DFT results

Crystal & Symmetry & Functional & Cell volume per atom [A^3/atom] \\
\hline
monoclinic ordered MgS0.25Se0.5Te0.25 & No. 6 & PET-OMat-S+D3(BJ) (machine-learned potential) & 26.4 \\